DFT results

With ωB97M-V//ωB97X-D3(BJ), we obtain for the removal of OH from gaseous TiCl₂(OH) to leave TiCl₂ (remark: not checked against measurements) a bond dissociation energy at 0 K of 4.87 eV.
Calculations on AlCl₃(ads) on bare α-phase Al₂O₃(1-102) (coverage 0.82 per nm², intact) with r2SCAN+rVV10 yield a deformation energy of the surface of 1.39 eV, a deformation energy of the adsorbate of 1.89 eV, an interaction energy of the deformed adsorbate and surface of -6.92 eV, a nonlocal dispersion term of the adsorption energy of -0.48 eV, a zero-point energy change on adsorption of 0.05 eV and a highest harmonic wavenumber of the adsorbate of 576 cm-1.
Calculations on an O atom (bonded to H and C) of intact adsorbed EtCOOH on bare (111)-oriented rhodium surface (coverage 1.01 per nm²) with PBEsol ΔSCF on r2SCAN+rVV10 geometries (remark: its lab check passed, but had no case like this) yield a core-level O 1s binding energy (from the Fermi level, calibrated to one measured line) of 533.01 eV.
Calculations on W on Si's site in 4H-SiC (P63mc) (4H polytype, quasi-cubic (k) Si site, neutral, 2 unpaired electrons) with GGA-PBEsol (remark: from a small supercell, whose images affect the defect strongly) yield a distance from W to C (the 3 nearest C) of 2.01 Å, a stretching force constant between W and C (the 3 nearest C) of 15.3 eV/Å², a distance from W to C (the 4th nearest C) of 2.08 Å and a stretching force constant between W and C (the 4th nearest C) of 10.9 eV/Å².
Calculations on a free pair of neutral neon and magnesium atoms (lowest electronic state found, head-on collision, by centre-of-mass energy) with scalar-relativistic Hartree-Fock (remark: not checked against measurements) yield a distance of closest approach (at 1000 eV) of 0.3269 Å and a distance of closest approach (at 3000 eV) of 0.1947 Å.
With PBEsol on r2SCAN+rVV10 geometries, we obtain for a vacuum-separated ZrO₂ (110) slab containing 8 cation planes and constructed from the non-centrosymmetric orthorhombic structure (space group Pca2_1) (polar axis c, with 1 H2O taken up on each face per 37 Å² cell) (remark: the same calculation in r2SCAN+rVV10 missed its lab check) a surface energy (mean of both faces, relative to the crystal and free H2O at 0 K) of 0.70 J/m² and an energy change from the bare film (per H2O taken up, negative if favorable) of -1.923 eV.
Calculations on a freestanding 2.99 nm (100) film of niobium metal (Im-3m) (18 atomic layers, 300 K, current along [011]) with PBEsol on rescaled r2SCAN geometries (remark: not checked against measurements) yield a ballistic conductance per width (Fermi level shifted by -0.2 eV) of 60.6 G₀/nm, a ballistic conductance per width (Fermi level shifted by -0.1 eV) of 55.6 G₀/nm, a ballistic conductance per width (Fermi level shifted by +0.1 eV) of 46.8 G₀/nm and a ballistic conductance per width (Fermi level shifted by +0.2 eV) of 40.3 G₀/nm.
With HSE, we obtain for a zirconium interstitial (Zrᵢ) in silicon (net spin 2 μB at charge +2 and 3 μB at charge +1) (remark: the spin is unsure) a mass-weighted displacement ΔQ between the charge states (+2/+1) of 0.92 amu^½ Å and a largest displacement of an atom between the charge states (+2/+1) of 0.06 Å.
Calculations on a free-standing (-111) film of 6 cation layers cut from monoclinic (P21/c) ZrO2 (bare, doped with 1 Ti for Zr per 44 Å² cell, dopants in the second cation layer) with LDA on r2SCAN+rVV10 geometries (remark: the same calculation in r2SCAN+rVV10 missed its lab check) yield a segregation energy from the film's middle (negative if favorable) of 0.006 eV per Ti.
Calculations on gaseous GaH(NH2)2⁺ (doublet, cation of: diamidohydridogallium) with ωB97X-D3(BJ) yield a Hirshfeld charge on the Ga atom of 0.68 e, a Hirshfeld charge on the lone H on the central Ga of -0.04 e, a least positive Hirshfeld charge on one amido ligand of -0.02 e, a most positive Hirshfeld charge on one amido ligand of 0.39 e, a Hirshfeld spin population on the Ga atom of 0.01 and a Hirshfeld spin population on the lone H on the central Ga of 0.00.
Calculations on the reaction Al(CH3)2(Cp)* → Al(CH3)(Cp)* + CH3* on Al/Rh-terminated RhAl(110) with r2SCAN+rVV10//rev-vdW-DF2 (remark: this method puts whole depositions too far uphill) yield a reaction energy (each species adsorbed separately) of -0.25 eV.
With r²SCAN, we obtain for an In atom (bonded to 4 O and 1 H; to 5 O without the defect; 2.09 Å from the defect) at interstitial H (charge -1; as H on metal; nearest metals In at 1.9 Å, In at 2.1 Å, Ga at 3.1 Å, Ga at 3.1 Å and Zn at 3.4 Å) in a-InGaZnO₄ at a low density of 5.24 g/cm³ (remark: not checked against measurements; a learned potential made the glass; usually not the lowest form at this charge; without the cell's charged background, about 0.2 eV higher per unit of positive charge; with the core hole its sign may differ) an initial-state In 1s binding-energy shift (relative to its element's mean in the defect-free film) of -0.09 eV and an initial-state In 1s binding-energy shift (relative to the same atom without the defect) of -0.06 eV.
With harmonic transition-state theory on RPBE//rev-vdW-DF2, we obtain for the reaction Ru(dmbd)(CO)3* → Ru(CO)3* + dmbd* on Ru(0001) precovered with 10.1 H per nm² (1.59 nm² cell, dmbd: 2,3-dimethylbutadiene) (remark: the search may have missed a lower arrangement of the layer; a lower path may have been missed; only an estimate, as no saddle converged; may be too fast, as any rise to the separated fragments isn't counted) a log10 of the forward rate constant in s⁻¹ (200 °C) of 10.8, a log10 of the forward rate constant in s⁻¹ (300 °C) of 11.4, a log10 of the forward rate constant in s⁻¹ (400 °C) of 11.9 and a log10 of the reaction probability per collision from the gas (300 °C, if the layer doesn't block it) of -6.5.
With RPBE, we obtain for the Σ17[001](530) symmetric tilt GB in BCC Ta (remark: not checked against measurements) a work of separation of 3.42 J/m².
Calculations on the silicon–vacancy complex (Si_{Ta}–V_{Ta}) in WC-type tantalum mononitride (in the lowest form on its migration path) with r²SCAN (remark: not checked against measurements) yield a relaxation volume of -4.6 Å³, a local moment on the solute of 0.0 μB and a change in the total moment from the defect of 1.1 μB.
Calculations on Al substituting for Ti in a TiN(001)/monoclinic HfO₂(010)/TiN(001) stack carrying 3.7 extra O atoms per nm² (in the electrode's outer plane at interface 1, at a site bonded to 5 N + 1 O, 9.4×10¹³ per cm²) with LAK (remark: one site in one model; not checked against measurements) yield a formation energy at the electrode's Fermi level (against fcc Al and hcp Ti) of 1.39 eV.